Calculated properties

## Mg₂Ni₃Si Laves phase
AM05 results
calculated band gap: 0.00 eV

## TiMoSi₃C₅ (P3m1), +2% biaxial strain in (0001), no Poisson relaxation
DFT (r2SCAN) results
density of states within about 0.2 eV of the Fermi level: 0.305 states/eV per atom
energy relative to the unstrained cell: 13.96 meV/atom
mean in-plane stress, positive in tension: 9.414 GPa